Within HSE06 on r²SCAN geometries, an O atom (bonded to 1 Ga and 3 Zn; 3.19 Å from the defect) at an O vacancy holding one H (charge -1; as H on metal; the missing O was bonded to 3 In and 1 Zn; nearest metals Zn at 1.6 Å, In at 1.9 Å, In at 2.4 Å, In at 2.4 Å and Ga at 3.5 Å) in InGaZnO4 in the amorphous state (remark: such values missed their lab check; a learned potential made the glass; metals trap two of the electrons, and in HSE06 such forms are almost never as stable as charge +1) is found to have a ¹⁷O NMR quadrupolar coupling parameter C_Q of -2.93 MHz.